Computed values

gaseous HfCl, name: hafnium monochloride
functional: binary-encounter-Bethe (BEB) theory on G0W0 levels//ωB97X-D3(BJ)
remark: not checked against measurements
peak total electron-impact ionization cross section: 10.0 Å²
electron energy at the peak of the ionization cross section: 54 eV

Lu-doped antipolar orthorhombic Pbca Hf₀.₅Zr₀.₅O₂ with 6.25% Lu on the cation sites and 1.56% charge-compensating O vacancies on the O sites, epitaxially strained to the (001) plane of the polar phase at 0% biaxial strain, in its own lowest-energy orientation, single Hf₁₅Zr₁₅Lu₂O₆₃ SQS
functional: r2SCAN+rVV10
remark: not checked against measurements
shortest edge of the pseudocubic cell: 5.051 Å
middle edge of the pseudocubic cell: 5.076 Å
longest edge of the pseudocubic cell: 5.255 Å

orthorhombic HfO₂ [Pca2₁, #29], scandium-for-hafnium substitution paired with a vacancy on the oxygen sublattice, minimum-energy configuration at every charge state
functional: HSE
remark: not checked against measurements
lowest principal value of the elastic dipole (positive if it expands the crystal) (charge +1, Fermi level at the valence band top): -5.6 eV
middle principal value of the elastic dipole (positive if it expands the crystal) (charge +1, Fermi level at the valence band top): 2.3 eV
highest principal value of the elastic dipole (positive if it expands the crystal) (charge +1, Fermi level at the valence band top): 4.4 eV

Nb5/Mo(110), without surface reaction
functional: RPBE
remark: the same calculation in r2SCAN+rVV10 missed its lab check
energy of the heaped or upright form less the flat-lying form: 1.13 eV

amorphous multicomponent oxide with In, Ga and Zn cations in a mole ratio of 5:1:6, O atom (bonded to 2 In and 2 Zn; to 1 In and 3 Zn without the defect; 2.58 Å from the defect) at an O vacancy holding one H (charge +1; as H on metal; the missing O was bonded to 1 In and 2 Zn; nearest metals Zn at 1.9 Å, Zn at 2.0 Å, In at 2.3 Å, Zn at 2.8 Å and Zn at 3.1 Å)
functional: r²SCAN
remark: such values missed their lab check; a learned potential made the glass; includes a lasting rearrangement of the glass
quadrupole coupling C_Q of ¹⁷O: 1.46 MHz
field-gradient asymmetry η: 0.87

a-InZnO (In:Zn = 5:1), In atom (bonded to 6 O; 3.73 Å from the defect) at an O vacancy holding two H (charge 0; as two H on metals; the missing O was bonded to 3 In; nearest metals In at 1.8 Å, In at 2.2 Å, In at 2.3 Å, In at 3.1 Å and In at 3.3 Å)
functional: HSE06 on r2SCAN geometries
remark: such values missed their lab check, which had only other elements; a learned potential made the glass; includes a lasting rearrangement of the glass
quadrupole coupling C_Q of ¹¹⁵In: -114 MHz

a-GaZnO (Ga:Zn = 1:2), H atom (neighbours Ga at 1.62 Å (which has 3 O), Zn at 1.82 Å (3 O); nearest O at 2.81 and 2.84 Å) at an O vacancy holding one H (charge 0; as H on metal; the missing O was bonded to 1 Ga and 3 Zn; nearest metals Ga at 1.7 Å, Zn at 2.0 Å, Zn at 2.8 Å, Zn at 3.1 Å and Ga at 3.5 Å)
functional: r²SCAN
remark: not checked against measurements; a learned potential made the glass; the structure isn't a minimum in HSE06; it may ionize in a larger cell; this form is never the stable one in HSE06
isotropic ¹H hyperfine coupling: 5.0 MHz
principal ¹H hyperfine value (smallest in size): 3.9 MHz
principal ¹H hyperfine value (middle in size): 4.0 MHz
principal ¹H hyperfine value (largest in size): 7.0 MHz

gas-phase ligand exchange Rh(hfac)(CO)2 + SiH2Cl2 → RhH(CO)2 + SiHCl2OC(CF3)(CHC(CF3)(O)), hfac: hexafluoroacetylacetonate
functional: transition-state theory with Eckart tunneling on PBE0-D3(BJ)//ωB97X-D3(BJ)
remark: not checked against measurements
log10 of the rate constant in cm³ molecule⁻¹ s⁻¹ (100 °C, high-pressure limit): -27.0
log10 of the rate constant in cm³ molecule⁻¹ s⁻¹ (200 °C, high-pressure limit): -24.6
log10 of the rate constant in cm³ molecule⁻¹ s⁻¹ (300 °C, high-pressure limit): -23.1
log10 of the rate constant in cm³ molecule⁻¹ s⁻¹ (400 °C, high-pressure limit): -22.0

zinc-blende GaP [F4̄3m, #216], mercury-for-gallium substitution, charge 0, spin 1/2, about Cs symmetry, nucleus: P with 4 Ga at 2.35 to 2.37 Å, 3.76 Å from the atom with the most spin
functional: PBEsol on HSE06 geometries
remark: probably depends on the cell's size; sensitive to the k-mesh; the isotropic part lacks core polarization; in a test radical the isotropic part was over 25% off the all-electron value
isotropic ³¹P hyperfine coupling a: 8.52 MHz
axial ³¹P hyperfine coupling b (A∥ = a + 2b): 9.40 MHz

CCHCH2CHCCHCH2CO adsorbed on Pt(111)
functional: r2SCAN+rVV10//rev-vdW-DF2
remark: the same calculation in rev-vdW-DF2 missed its lab check
formation energy (against CH4(g), H2O(g) and H2(g)): 7.96 eV

TiO₂:Sc (rutile, 2 Sc_Ti + 1 V_O in 8 f.u.), lowest arrangement found, (110) film clamped to the lattice of RuO2, space group Imm2, the ideal rutile cell's axes a ≤ b
functional: DFT-LDA
remark: not checked against measurements; for one orientation of the dopants; the film keeps a shear from its dopants' order
lattice constant a: 4.524 Å
lattice constant b: 4.524 Å
lattice constant c: 3.079 Å

zinc-blende Si₀.₅Ge₀.₅, tin-for-germanium substitution paired with an interstitial hydrogen atom, an ordered alloy, charge 0, spin 1/2, about C3v symmetry, nucleus: Si with 3 Ge at 2.39 to 2.40 Å and 1 Sn at 2.55 Å, 2.55 Å from the atom with the most spin, mean of 3 alike
functional: HSE
remark: this charge is never the stable one; sensitive to the k-mesh; rough, as it's sensitive to the k-mesh; the isotropic part lacks core polarization
isotropic ²⁹Si hyperfine coupling a: -4.83 MHz
axial ²⁹Si hyperfine coupling b (A∥ = a + 2b): -3.56 MHz